Computed values

G₀W₀@PBEsol gives TaMo2Be2 in P4/mbm (start: PBEsol) an electron lifetime at 2 eV (G0W0 on PBEsol) of 11.1 fs, an electron inelastic mean free path at 2 eV (G0W0 on top of PBEsol) of 3.7 nm, a hole lifetime at 2 eV (G0W0 on PBEsol) of 5.7 fs, a hole inelastic mean free path at 2 eV (G0W0 on top of PBEsol) of 1.2 nm and an electron inelastic mean free path at 5 eV (G0W0 on top of PBEsol) of 0.9 nm. G₀W₀@PBEsol predicts that Pd4Al3Ge in R3, rhombohedral (start: PBEsol) has an electron lifetime at 2 eV (G0W0 on PBEsol) of 11.3 fs, an electron inelastic mean free path at 2 eV (G0W0 on top of PBEsol) of 5.7 nm, a hole lifetime at 2 eV (G0W0 on PBEsol) of 12.7 fs, a hole inelastic mean free path at 2 eV (G0W0 on top of PBEsol) of 3.99 nm and an electron inelastic mean free path at 5 eV (G0W0 on top of PBEsol) of 2.2 nm. G₀W₀@PBEsol predicts that W2AlSi3 in P4mm, tetragonal (start: PBEsol) has an electron lifetime at 2 eV (G0W0 on PBEsol) of 14.1 fs, an electron inelastic mean free path at 2 eV (G0W0 on top of PBEsol) of 8.5 nm, a hole lifetime at 2 eV (G0W0 on PBEsol) of 6.6 fs, a hole inelastic mean free path at 2 eV (G0W0 on top of PBEsol) of 1.9 nm and an electron inelastic mean free path at 5 eV (G0W0 on top of PBEsol) of 1.8 nm. G₀W₀@PBEsol gives SrNiGe2 in Cmcm (start: PBEsol) an electron lifetime at 2 eV (G0W0 on PBEsol) of 7.0 fs, an electron inelastic mean free path at 2 eV (G0W0 on top of PBEsol) of 4.4 nm, a hole lifetime at 2 eV (G0W0 on PBEsol) of 3.8 fs, a hole inelastic mean free path at 2 eV (G0W0 on top of PBEsol) of 0.5 nm and an electron inelastic mean free path at 5 eV (G0W0 on top of PBEsol) of 1.3 nm. G₀W₀@PBEsol predicts that MnFe8 in I4/mmm, tetragonal has an electron lifetime at 2 eV (G0W0 on PBEsol) of 2.9 fs, an electron inelastic mean free path at 2 eV (G0W0 on top of PBEsol) of 0.7 nm, an electron inelastic mean free path at 5 eV (G0W0 on top of PBEsol) of 1.1 nm, a hole lifetime at 2 eV (G0W0 on PBEsol) of 3.2 fs, a hole inelastic mean free path at 2 eV (G0W0 on top of PBEsol) of 0.6 nm and a PBEsol-based G₀W₀ electron inelastic mean free path ratio (majority over minority spin) at 2 eV of 3.4. G₀W₀@PBEsol gives Ga2CrTe4 in P-3m1, trigonal an electron lifetime at 2 eV (G0W0 on PBEsol) of 2.1 fs, an electron inelastic mean free path at 2 eV (G0W0 on top of PBEsol) of 0.6 nm, an electron inelastic mean free path at 5 eV (G0W0 on top of PBEsol) of 0.8 nm, a hole lifetime at 2 eV (G0W0 on PBEsol) of 3.5 fs, a hole inelastic mean free path at 2 eV (G0W0 on top of PBEsol) of 0.9 nm and a PBEsol-based G₀W₀ electron inelastic mean free path ratio (majority over minority spin) at 2 eV of 5.41. G₀W₀@PBEsol gives Ti5Sn3 in P63/mcm, hexagonal (start: PBEsol) an electron lifetime at 2 eV (G0W0 on PBEsol) of 2.59 fs, an electron inelastic mean free path at 2 eV (G0W0 on top of PBEsol) of 0.3 nm, a hole lifetime at 2 eV (G0W0 on PBEsol) of 4.2 fs, a hole inelastic mean free path at 2 eV (G0W0 on top of PBEsol) of 0.9 nm and an electron inelastic mean free path at 5 eV (G0W0 on top of PBEsol) of 0.4 nm. G₀W₀@PBEsol gives Fe7Ge in Fm-3m an electron lifetime at 2 eV (G0W0 on PBEsol) of 2.4 fs, an electron inelastic mean free path at 2 eV (G0W0 on top of PBEsol) of 0.7 nm, an electron inelastic mean free path at 5 eV (G0W0 on top of PBEsol) of 1.0 nm, a hole lifetime at 2 eV (G0W0 on PBEsol) of 2.5 fs, a hole inelastic mean free path at 2 eV (G0W0 on top of PBEsol) of 0.4 nm and a PBEsol-based G₀W₀ electron inelastic mean free path ratio (majority over minority spin) at 2 eV of 15.8.